Task: estimate the r2SCAN result for a Zn atom (bonded to 3 O and 1 H; to 4 O without the defect; 1.78 Å from the defect) at an O vacancy holding two H (charge 0; as two H on metals; the missing O was bonded to 2 In, 1 Ga and 1 Zn; nearest metals Ga at 1.7 Å, Zn at 2.1 Å, In at 2.5 Å, In at 2.8 Å and Ga at 2.9 Å) in amorphous InGaZnO4 of low density (5.53 g/cm³) (remark: such values missed their lab check; a learned potential made the glass; the sign means little, as η is near 1).
Answer: quadrupole coupling C_Q of ⁶⁷Zn 24.6 MHz and field-gradient asymmetry η 0.94

Task: estimate the optB88-vdW//r2SCAN+rVV10 result for the reaction [C6H5O3P]H* + MoCl5 → [C6H5O3P]MoCl4* + HCl at a full inhibitor layer of phenylphosphonic acid (bound by PhPO3H2 + OH* → PC6H6O3* + H2O; 3.4 per nm²), less one molecule per cell, on a-SiO2 (4.1 OH/nm²) (1.45 nm² cell) (remark: not checked against measurements; from a constrained structure, not a true saddle; one patch of a glass that a learned potential made; the products lie above the transition state; the slab has a lower form).
Answer: transition-state energy (relative to the separated reactants) -0.56 eV

Task: estimate the HSE06 result for one N atom replacing one O atom in amorphous In-Ga-Zn oxide (In:Ga:Zn atomic ratio 1:2:1) (at an O site originally bonded to Ga at 1.84 Å, Zn at 1.92 Å, In at 2.10 Å) (remark: a learned potential made the glass; not checked against measurements, and a related check on crystals missed; one site in one model; includes a lasting rearrangement of the glass).
Answer: transition level above valence band (+1/-1) 1.72 eV

Task: estimate the r2SCAN+rVV10 result for the etch step (*Si)2(*SiH)Si(OH) + OH(g) → Si-O-Si, with the radical bridging the two atoms whose bond has parted (OH• breaking the Si-Si dimer bond) on Si(100)-(2×1), with one H on each dimer atom (1.18 nm² cell) (remark: its electronic state is in doubt).
Answer: zero-point correction to the reaction energy (from the separated reactants to the product) 0.18 eV

Task: estimate the HSE06 on r2SCAN+rVV10 geometries result for a (110) rs-MgO/rs-CaO SL (3 and 1 cation planes in turn, stress-free, space group Pmmm) (remark: not checked against measurements).
Answer: calculated band gap 5.85 eV

Q: What does PBEsol with a finer k-mesh on r2SCAN+rVV10 geometries give for a shorted capacitor of wurtzite Zn0.67Mg0.33O (0001) between Al(111) electrodes (8 cation planes thick, ordered alloy with zigzag chains of the rarer cation, fcc Al strained to fit the film, single domain) (remark: the same calculation in HSE06 missed its lab check; an electrode reconstructed; an interface reacted; carriers spilled into the film in r2SCAN+rVV10, so barriers and fields reflect a pinned band edge, not the interface)?
A: The electron barrier (interface that the polarization points away from) is -0.43 eV, the electron barrier (interface that the polarization points toward) is -0.44 eV, the hole barrier (interface that the polarization points away from) is 2.04 eV and the hole barrier (interface that the polarization points toward) is 2.05 eV.

Task: estimate the r2SCAN+rVV10 result for a loss peak (mostly the O-H stretch of hydrogen-bonded OH bonded to two Hf) in the infrared difference spectrum (after less before, reacting groups only, field normal to the surface, 20 cm-1 line width) of the step O-H* + SiMe3(NMe2) → O-SiMe3* + HNMe2 on hydroxylated monoclinic HfO2(-111) with terminal and bridging OH densities of 2.3 and 2.3 nm⁻² respectively (1.3 nm² cell) (remark: not checked against measurements; the product may have lower forms).
Answer: infrared intensity lost (per cell, as that of one line of the same height) 73 km/mol

Task: estimate the HSE06 result for interstitial H in amorphous In2O3 (mean over sites) (remark: a learned potential made the glass; not checked against measurements; the RPA puts such levels lower in energy).
Answer: transition level below conduction band (+1/-1, counting only the hydride at -1) -1.44 eV

Task: estimate the HSE06 result for N at the O position next to C at the O position in alpha-Al2O3 [R-3c] (charge 0, spin 1/2, about C1 symmetry, nucleus: O with 4 Al at 1.83 to 1.97 Å, 2.55 Å from the atom with the most spin).
Answer: isotropic ¹⁷O hyperfine coupling a -11.8 MHz, axial ¹⁷O hyperfine coupling b (A∥ = a + 2b) -6.49 MHz, quadrupole coupling eQVzz/h of ¹⁷O 2.93 MHz, field-gradient asymmetry η 0.40, net spin on the atom (in its Voronoi cell) 0.037 electrons and net s spin on the atom (in its PAW sphere) 0.002 electrons

Q: What does RPBE//rev-vdW-DF2 give for the reaction MoCp2* + H* → Mo(Cp)* + CpH* on Mo(321) (remark: the saddle is only one stage's, and another may be higher; the barrier may be far too high, as the path may not begin at the reactant's lowest pose; DFT didn't follow the whole path; the saddle is mainly another motion than the bond's breaking)?
A: The activation barrier from the separately adsorbed reactants is 1.41 eV.

Q: What does transition-state theory on optB88-vdW//r2SCAN+rVV10 give for tetrakis(dimethylamido)hafnium adsorbed on a full inhibitor layer of acetylacetone (enol) (bound by Hacac → C5H7O2* + ½ H2; 2.7 per nm²), less one molecule per cell, on clean W(110) surface (1.48 nm² cell) (remark: not checked against measurements; with estimated vibrations)?
A: The Arrhenius activation energy of molecular desorption (250 °C) is 0.88 eV, the log10 of the rate constant of molecular desorption in s⁻¹ (150 °C) is 8.6, the log10 of the rate constant of molecular desorption in s⁻¹ (250 °C) is 10.6 and the log10 of the rate constant of molecular desorption in s⁻¹ (350 °C) is 12.0.

Q: What does PBEsol + Landauer transport give for Mn at the symmetric (11-22)[1-100] tilt GB in Ru (hcp) (substituting for Ru, 4.23 solute atoms per nm²) (remark: the same calculation in r2SCAN missed its lab check on pure metals' clean boundaries; the functionals differ widely on the added resistance; what a magnetic solute adds depends strongly on the functional; may not be converged)?
A: The specific resistance added to the clean boundary's is 0.114 fΩ m², the specific resistance is 0.507 fΩ m², the mean electron reflection probability is 45.9 % and the Landauer conductance per area is 0.9043 ×10¹⁵ S/m².

Task: estimate the HSE06 (relaxed in HSE06) result for a peroxide defect (q = +2) formed by hole self-trapping in amorphous In-Zn oxide with In:Zn = 1:2 (on atoms within a few Å of an O site at the top of the valence band, originally bonded to Zn at 1.93 Å, Zn at 1.97 Å, Zn at 2.00 Å, Zn at 2.03 Å) (remark: a learned potential made the glass; not checked against measurements, and a related check on crystals missed; one site in one model).
Answer: effective correlation energy U -0.84 eV

Q: What does HSE06-D3(BJ)//r2SCAN+rVV10 give for the etch step (*Ge)2GeF2 + HF(g) → (*Ge)GeF3 + *GeH (HF breaking the Ge-Ge back bond; once the site has reacted with 1 F2) on F-terminated Ge(100)-(2×1) (one F per dimer atom) (1.28 nm² cell) (remark: its k-points omit Γ, so the gap may be too wide)?
A: The calculated gap of the thin slab with its surface states (before the step) is 1.75 eV, the highest occupied level of the slab (before the step, relative to vacuum) is -7.62 eV, the lowest unoccupied level of the slab (before the step, relative to vacuum) is -5.87 eV, the calculated gap of the thin slab with its surface states (at the transition state) is 1.56 eV and the calculated gap of the thin slab with its surface states (with the products adsorbed) is 1.84 eV.

Task: estimate the B2GP-PLYP-D3(BJ)//ωB97X-D3(BJ) result for the gas-phase dissociative ionization e⁻ + InCl2(NMe2) → InCl(NMe2) + Cl⁺ + 2 e⁻ (remark: not checked against measurements).
Answer: thermochemical threshold energy at 0 K 16.52 eV

Q: What does HSE06 + Boltzmann transport with a constant mean free path give for ZrRu3C [Pm-3m] (r2SCAN structure) (remark: not checked against measurements)?
A: The transverse orbital magnetoresistance Δρ/ρ (averaged over three axes, with field times mean free path at 100 T nm) is 0.35 %, the transverse orbital magnetoresistance Δρ/ρ (averaged over three axes, with field times mean free path at 1000 T nm) is 26 %, the longitudinal orbital magnetoresistance Δρ/ρ (averaged over three axes, with field times mean free path at 100 T nm) is 0.017 % and the longitudinal orbital magnetoresistance Δρ/ρ (averaged over three axes, with field times mean free path at 1000 T nm) is 0.51 %.

Q: What does ωB97M-V//PBE0-D3(BJ) give for the gas-phase reaction WF6 + H2O → WF5(OH) + HF (remark: not checked against measurements; the barrier from the reactants' complex may be much higher)?
A: The activation enthalpy at 298 K (one step, from separated reactants) is 68.8 kJ/mol, the Gibbs energy of activation at 298 K and 1 bar (one step, from separated reactants) is 111 kJ/mol, the Gibbs energy of activation at 500 K and 1 bar (one step, from separated reactants) is 141 kJ/mol and the Gibbs energy of activation at 700 K and 1 bar (one step, from separated reactants) is 170 kJ/mol.

Task: estimate the r2SCAN result for the Σ83 (119)[1-10] symmetric tilt grain boundary in diamond-cubic C (remark: a lower structure may exist).
Answer: shortest C-C distance 1.44 Å

Task: estimate the r2SCAN+rVV10 result for one Rh atom on a suspended 1H-MoS2 monolayer having a single upper-face S vacancy, with 4% biaxial tensile strain (remark: this method missed its lab check).
Answer: binding energy (at its deepest site, against the free atom, positive if bound) 5.08 eV, energy relative to the free atom (at the transition state for passing through) -2.49 eV, energy relative to bulk Rh (at its deepest site) 0.71 eV, energy relative to bulk Rh (at the transition state for passing through) 3.30 eV, energy relative to an adatom on the pristine sheet (at its deepest site) -1.86 eV and energy relative to an adatom on the pristine sheet (at the transition state for passing through) 0.73 eV

Q: What does LAK on r2SCAN geometries give for an In atom (bonded to 6 O; 3.63 Å from the defect) at an O vacancy (charge 0; the missing O was bonded to 3 In; nearest metals In at 1.3 Å, In at 1.9 Å, In at 2.6 Å, In at 3.6 Å and Zn at 3.8 Å) in amorphous In-Ga-Zn oxide (In:Ga:Zn = 3:1:2) (remark: such values missed their lab check, which had only other elements; a learned potential made the glass)?
A: The quadrupole coupling C_Q of ¹¹⁵In is -215 MHz.

Task: estimate the HSE06 result for wz-GaN:Mg,Hf with 12.5% Mg and 12.5% Hf as percentages of all cation sites (stress-free, one quasi-random Ga36Mg6Hf6N48 cell, single domain) (remark: the same calculation in r2SCAN+rVV10 missed its lab check).
Answer: piezoelectric constant d33 8.0 pm/V, piezoelectric constant d31 -3.2 pm/V, piezoelectric constant d15 -2.9 pm/V and piezoelectric constant d33,f of a clamped film (along c) 5.49 pm/V

Q: What does ωB97M-V//ωB97X-D3(BJ) give for gaseous HfF3(NMe3) (name: trifluoro(trimethylamine)hafnium) (remark: not checked against measurements)?
A: The adiabatic ionization energy is 5.29 eV.

Q: What does ωB97M-V//r2SCAN+rVV10 give for SiH2(NHtBu)2 adsorbed on fluorinated monoclinic ZrO2(-111), with 18.0 F per nm² (coverage 0.75 per nm², intact) (remark: not checked against measurements; the surface is metastable, as it has a lower form; a bond of the surface opens)?
A: The adsorption energy (negative if bound) is -1.13 eV.

Task: estimate the HSE06 result for amorphous In-Sn-O (In:Sn = 1:1) (remark: a learned potential made the glass; not checked against measurements).
Answer: share of the lowest empty state on In 23 %, share of the lowest empty state on Sn 23 % and share of the lowest empty state on O 54 %

Q: What does ωB97M-V//r2SCAN+rVV10 give for the reaction Ga(acac)2* + F* → Ga vacancy + GaF(acac)2(g) at a top Ga atom (originally bonded to 5 F) on glassy GaF3 (1.39 nm² cell) (remark: not checked against measurements; a state may be metastable; one site of one small amorphous model)?
A: The desorption energy of the etch product is 3.22 eV.

Q: What does PBE0-D3(BJ)/SMD//B3LYP-D4 give for the rupture of the Si–N bond of Si(NHSiH3)2F-NHSiH3 (a molecular model of silicon nitride) by the OH⁻ anion together with the N(CH3)4⁺ cation in water (3 further explicit waters, etchant at 1 mol/L, its parts already together, associative path) (remark: this method missed its lab check; in ωB97M-V/SMD it lies below a neighboring minimum, so is no barrier from that side)?
A: The Gibbs energy of the second transition state relative to the separated reactants (H transfer, 25 °C) is 10.5 kJ/mol.

Task: estimate the PBEsol result for the Σ83 (735)[11-2] symmetric tilt grain boundary in fluorite NiSi2 (remark: not checked against measurements).
Answer: grain boundary energy 0.949 J/m²

Task: estimate the r2SCAN ΔSCF result for an O atom (bonded to 2 Ta at 2.16 to 2.23 Å and 2 Hf at 2.22 to 2.31 Å; 1.8 Å from the defect's centre; 1.9 Å into the amorphous HfO2 from the electrode's outer plane) at an O vacancy (2.0 Å into the amorphous HfO2 from the electrode's outer plane) in a stack of amorphous HfO2 between TaN(001) electrodes with 4.8 more O per nm² (remark: atoms' shifts narrowly missed their lab check; one small model of the interface; the stack has a lower, rebuilt form; includes a wider rearrangement of the stack; atoms move off their sites; a lower structure may be missing).
Answer: core-level O 1s binding-energy shift (relative to the same atom without the defect) 0.09 eV

Q: What does ωB97M-V//ωB97X-D3(BJ) give for gaseous InH2(OH) (name: dihydrido(hydroxo)indium) (remark: not checked against measurements)?
A: The vertical ionization energy is 10.74 eV, the adiabatic ionization energy is 9.76 eV, the adiabatic electron affinity is 0.56 eV and the anion vertical detachment energy is 1.37 eV.

Q: What does harmonic transition-state theory on rev-vdW-DF2 give for SiBr2I2* dissociation into SiBrI2* and Br* on the Si-terminated C49-TiSi2(021) surface (a < c < b) (remark: this method missed its lab check on barriers; the surface itself rearranges; an adsorbate has partly split; the path may rise further; only an estimate, as no saddle converged)?
A: The log10 of the backward rate constant in s⁻¹ (300 °C, per site at unit coverages) is -2.4.

Task: estimate the r2SCAN-D4//PBE0-D3(BJ) result for the gas-phase reaction FeCpI(CO)2 → FeCp(CO)2 + I.
Answer: bond dissociation enthalpy at 298 K 195.3 kJ/mol

Q: What does scalar-relativistic ωB97M-V give for the isolated neutral Li–Zn diatomic system (lowest electronic state found, relative to the separate atoms) (remark: not checked against measurements)?
A: The interaction energy (0.7 Å apart) is 72.52 eV, the interaction energy (0.8 Å apart) is 44.68 eV, the interaction energy (0.9 Å apart) is 28.67 eV, the interaction energy (1 Å apart) is 19.25 eV, the interaction energy (1.1 Å apart) is 13.45 eV and the interaction energy (1.2 Å apart) is 9.677 eV.